Compound  Space group  Case  Functional  Result
Ge7SiO16  Immm  -  HSE  magnetic moment 0.0 Bohr magnetons per atom
Pd3SnO8  Pm  temperature: 300  Boltzmann equation in r²SCAN  r2SCAN BTE lattice thermal conductivity at 300 K, averaged over x, y and z 47.57 W/(m·K); r2SCAN phonon thermal conductivity κph in the direction of poorest heat conduction at 300 K 4.16 W/(m·K); lattice thermal conductivity anisotropy κ_max/κ_min at 300 K (r2SCAN) 25.2; mean relative phonon linewidth at 300 K (r2SCAN) 0.4 %; fractional contribution of intermode tunnelling to κph at T = 300 K from the phonon Boltzmann equation in r2SCAN 0.63 %
Dy2Ni2PbSb  P-4m2  -  r²SCAN  crystal density 9.86 g/cm3; formation energy with respect to competing phases 7 meV per atom; D(EF) 0.72 per eV per atom
WRuOs  Ama2  (010) surface  r²SCAN  surface energy per unit area 2.8 J/m^2